| Crystal | Case | Theory | Remark | Result |
|---|---|---|---|---|
| bare m-ZrO2(001) | etch step *ZrBr + HBr(g) → *ZrBr-Br + H (on 1 O), where Br is shared with Zr (HBr splitting its H-Br bond; once the site has reacted with 1 HBr), in-plane cell area of 1.07 nm² | transition-state theory on HSE06-D3(BJ)//r²SCAN+rVV10 | not checked against measurements; a lower path may exist; the saddle may be that of another motion; the surface is metastable, as it has a lower form | log10 of the rate constant of crossing the barrier in s⁻¹ (from the adsorbed state, 25 °C) 9.4; log10 of the rate constant of crossing the barrier in s⁻¹ (from the adsorbed state, 250 °C) 10.9; log10 of the rate constant of crossing the barrier in s⁻¹ (from the adsorbed state, 600 °C) 11.7 |
| OH-terminated α-cristobalite SiO2(101), 4.9 single SiOH/nm² | reaction Sn-O-H* + HfCl4 → Sn-O-HfCl3* + HCl (next cycle's ligand exchange; following O-H* + SnCl4 → O-SnCl3* + HCl and then O-SnCl3* + H2O → O-SnCl2(OH)* + HCl and then O-SnCl2(OH)* + H2O → O-SnCl(OH)2* + HCl and then O-SnCl(OH)2* + H2O → O-Sn(OH)3* + HCl; the grafted Sn is bonded to one O and one OH of the surface), surface supercell of 1.63 nm² | transition-state theory on ωB97M-V//r²SCAN+rVV10 | r2SCAN+rVV10 missed its lab check on barriers; a lower path may exist; the products lie above the transition state; the starting surface has a lower form | log10 of the rate constant of crossing the barrier in s⁻¹ (from the adsorbed state, 100 °C) 0.4; log10 of the rate constant of crossing the barrier in s⁻¹ (from the adsorbed state, 200 °C) 3.1 |
| otherwise uncovered (110) surface of GaSb | reaction C2H5* → H* + C2H4(g) (β-hydride elimination; the group's β H atom goes to a surface Sb atom that is three or more bonds from its site) at two bonded surface atoms (Ga-C2H5 and bare Sb), surface supercell of 1.58 nm² | transition-state theory on r²SCAN+rVV10 | not checked against measurements; the products lie above the transition state | log10 of the rate constant of crossing the barrier in s⁻¹ (400 °C) 0.1; log10 of the rate constant of crossing the barrier in s⁻¹ (550 °C) 2.4; log10 of the rate constant of crossing the barrier in s⁻¹ (700 °C) 4.0 |
| clean Si(001)-2×1, strained by +1.5% in its plane | reaction Pb (adatom) + Si (top layer) → Pb (top layer) + Si (adatom) (an adatom's exchange into the top layer), 2.44 nm² cell | transition-state theory on r²SCAN+rVV10 | not checked against measurements; a bare dimer is flat rather than buckled in some state; a structure isn't fully relaxed; its electronic state is in doubt; on this stretched face a flat dimer may be lower | log10 of the rate constant of crossing the barrier in s⁻¹ (400 °C) -0.2; log10 of the rate constant of crossing the barrier in s⁻¹ (600 °C) 2.9; log10 of the rate constant of crossing the barrier in s⁻¹ (800 °C) 4.8; log10 of the rate constant of crossing the barrier in s⁻¹ (1000 °C) 6.2 |
| pristine GaAs(110) surface | reaction H2O → OH* + H* (dissociative adsorption), surface supercell of 1.35 nm² | transition-state theory on r²SCAN+rVV10 | this method missed its lab check on barriers | log10 of the rate constant of crossing the barrier in s⁻¹ (from the adsorbed state, 400 °C) 2.8 |
| Si0.5Ge0.5(100)-(2×1), with one F on each dimer atom | etch step (*Si)2(*SiF)GeF + HF(g) → (*Si)2GeF2 + *SiHF (HF breaking the Ge-Si dimer bond), four-coordinate germanium site, initial bond distances 1.74 Å to fluorine and 2.40, 2.41 and 2.46 Å to silicon, 1.22 nm² cell | transition-state theory on HSE06-D3(BJ)//r²SCAN+rVV10 | r2SCAN+rVV10 missed its lab check on barriers; one random arrangement of the alloy | log10 of the rate constant of crossing the barrier in s⁻¹ (from the adsorbed state, 25 °C) -15.1; log10 of the rate constant of crossing the barrier in s⁻¹ (from the adsorbed state, 250 °C) -3.1; log10 of the rate constant of crossing the barrier in s⁻¹ (from the adsorbed state, 600 °C) 3.3 |
| amorphous Si3N4 with 4.3 NH2 and 4.3 NH per nm² | etch step (*N)3Si(NH2) + HF(g) → (*N)2SiF(NH2) + *NH (HF breaking the Si-N back bond), at the Si that starts bonded to N at 1.73, N at 1.73, N at 1.79 and N at 1.79 Å, whose 1.79 Å bond breaks, 1.16 nm² cell | transition-state theory on r²SCAN+rVV10 | this method missed its lab check on barriers; a higher saddle may lie on the way; its edge-sharing tetrahedra may be unusually reactive; one patch of a glass that a learned potential made; one site of one small amorphous model; the surface is metastable, as it has a lower form | log10 of the rate constant of crossing the barrier in s⁻¹ (from the adsorbed state, 25 °C) -3.5; log10 of the rate constant of crossing the barrier in s⁻¹ (from the adsorbed state, 250 °C) 3.1; log10 of the rate constant of crossing the barrier in s⁻¹ (from the adsorbed state, 600 °C) 6.6 |
| GaN(0001) with 3 Cl per 4 outermost Ga atoms | ligand transfer Cl* + Hhfac → hfac* + HCl, which hands hfac to a top Ga atom (originally bonded to 3 N and 2 Cl), cell area 1.05 nm² | transition-state theory on HSE06-D3(BJ)//r²SCAN+rVV10 | r2SCAN+rVV10 missed its lab check on barriers; a higher saddle may lie on the way; a lower path may exist; the polar slab has an unscreened field | log10 of the rate constant of crossing the barrier in s⁻¹ (from the adsorbed state, 150 °C) -3.7; log10 of the rate constant of crossing the barrier in s⁻¹ (from the adsorbed state, 250 °C) -0.7; log10 of the rate constant of crossing the barrier in s⁻¹ (from the adsorbed state, 350 °C) 1.3 |
| hydroxylated rutile SnO2(110) with 4.7 terminal and 4.7 bridging OH groups per nm² | reaction O-H* + In(acac)3 → O-In(acac)2* + Hacac (first ligand exchange), surface supercell of 1.29 nm² | transition-state theory on HSE06-D3(BJ)//r²SCAN+rVV10 | r2SCAN+rVV10 missed its lab check on barriers; crowded by its periodic images; sensitive to the slab's thickness; the products lie above the transition state; the saddle may be that of another motion | log10 of the rate constant of crossing the barrier in s⁻¹ (from the adsorbed state, 100 °C) 10.1; log10 of the rate constant of crossing the barrier in s⁻¹ (from the adsorbed state, 200 °C) 10.7; log10 of the rate constant of crossing the barrier in s⁻¹ (from the adsorbed state, 300 °C) 11.1; log10 of the rate constant of crossing the barrier in s⁻¹ (from the adsorbed state, 400 °C) 11.4 |
| uncovered Cu(111) surface | reaction TaCl5 → TaCl4* + Cl* (dissociative adsorption), surface supercell of 0.88 nm² | transition-state theory on rev-vdW-DF2//r²SCAN+rVV10 | r2SCAN+rVV10 missed its lab check on barriers | log10 of the rate constant of crossing the barrier in s⁻¹ (from the adsorbed state, 100 °C) 9.4; log10 of the rate constant of crossing the barrier in s⁻¹ (from the adsorbed state, 200 °C) 10.0; log10 of the rate constant of crossing the barrier in s⁻¹ (from the adsorbed state, 300 °C) 10.4; log10 of the rate constant of crossing the barrier in s⁻¹ (from the adsorbed state, 400 °C) 10.7 |
| hydroxylated (111) surface of bixbyite-type Y2O3, bearing 3.1 bridging OH groups per square nanometre | reaction O-H* + AlMe3 → O-AlMe2* + CH4 (first ligand exchange), surface supercell of 1.94 nm² | transition-state theory on r²SCAN+rVV10 | this method missed its lab check on barriers; a lower path may exist | log10 of the rate constant of crossing the barrier in s⁻¹ (from the adsorbed state, 100 °C) -4.8; log10 of the rate constant of crossing the barrier in s⁻¹ (from the adsorbed state, 200 °C) -1.1; log10 of the rate constant of crossing the barrier in s⁻¹ (from the adsorbed state, 300 °C) 1.3; log10 of the rate constant of crossing the barrier in s⁻¹ (from the adsorbed state, 400 °C) 3.0 |
| β-ZrF4(100) + 1 ZrF4 unit | ligand transfer F* + Si(CH3)4 → CH3* + SiF(CH3)3, which hands CH3 to the added Zr atom (originally bonded to 6 F), cell area 1.54 nm² | transition-state theory on rev-vdW-DF2//r²SCAN+rVV10 | r2SCAN+rVV10 missed its lab check on barriers; a lower path may exist | log10 of the rate constant of crossing the barrier in s⁻¹ (from the adsorbed state, 150 °C) -5.9; log10 of the rate constant of crossing the barrier in s⁻¹ (from the adsorbed state, 250 °C) -2.6; log10 of the rate constant of crossing the barrier in s⁻¹ (from the adsorbed state, 350 °C) -0.4 |
| hydroxylated α-Al2O3(0001), with 15.3 bridging OH per nm² | reaction O-H* + (O)2SiCl2* → (O)3SiCl* + HCl (later ligand exchange; following O-H* + SiCl4 → O-SiCl3* + HCl and then O-H* + O-SiCl3* → (O)2SiCl2* + HCl; the grafted Si is bonded to two O of the surface), simulation cell of area 1.37 nm² | transition-state theory on HSE06-D3(BJ)//r²SCAN+rVV10 | r2SCAN+rVV10 missed its lab check on barriers; the products lie above the transition state | log10 of the rate constant of crossing the barrier in s⁻¹ (100 °C) 7.6; log10 of the rate constant of crossing the barrier in s⁻¹ (200 °C) 8.7; log10 of the rate constant of crossing the barrier in s⁻¹ (300 °C) 9.4; log10 of the rate constant of crossing the barrier in s⁻¹ (400 °C) 9.8 |
| (001)-oriented silicon with an otherwise bare 2×1 surface and rebonded SB step edges | reaction GeH3* → GeH2* + H* (decomposition of an adsorbed fragment; the group's H moves to a surface Si atom that is two bonds from its site, and its Ge atom bonds to a surface Si atom that is bonded to its site) at two neighbouring rebonded atoms at a step's foot (Si-GeH3 and Si-H), surface supercell of 4.73 nm² | transition-state theory on HSE06-D3(BJ)//r²SCAN+rVV10 | r2SCAN+rVV10 missed its lab check on barriers; a bare dimer is flat rather than buckled in some state; a spin crossing wasn't calculated; its electronic state is in doubt; the steps were kept buckled, though a level form with spins is lower in some methods | log10 of the rate constant of crossing the barrier in s⁻¹ (400 °C) 8.3; log10 of the rate constant of crossing the barrier in s⁻¹ (600 °C) 9.4; log10 of the rate constant of crossing the barrier in s⁻¹ (800 °C) 10.0; log10 of the rate constant of crossing the barrier in s⁻¹ (1000 °C) 10.4 |
| Ge(100)(2×1) with two H atoms per dimer (one on each Ge) | etch step (*Ge)2(*GeH)Ge(OH) + H2O(g) + H2O(g) → (*Ge)2Ge(OH)2 + *GeH2 + H2O(g) (H2O breaking the Ge-Ge dimer bond, with a second H2O as the proton's relay), in-plane cell area of 1.28 nm² | transition-state theory on RPBE//r²SCAN+rVV10 | r2SCAN+rVV10 missed its lab check on barriers | log10 of the rate constant of crossing the barrier in s⁻¹ (from the adsorbed state, 25 °C) -9.9 |
| hydroxylated m-HfO2(-111) (2.3 terminal OH nm⁻², 2.3 bridging OH nm⁻²) | reaction O-H* + BH3 → O-BH2* + H2 (first ligand exchange), simulation cell of area 1.31 nm² | transition-state theory on rev-vdW-DF2//r²SCAN+rVV10 | r2SCAN+rVV10 missed its lab check on barriers; other bonds change too | log10 of the rate constant of crossing the barrier in s⁻¹ (from the adsorbed state, 100 °C) 5.7; log10 of the rate constant of crossing the barrier in s⁻¹ (from the adsorbed state, 200 °C) 7.4; log10 of the rate constant of crossing the barrier in s⁻¹ (from the adsorbed state, 300 °C) 8.6; log10 of the rate constant of crossing the barrier in s⁻¹ (from the adsorbed state, 400 °C) 9.4 |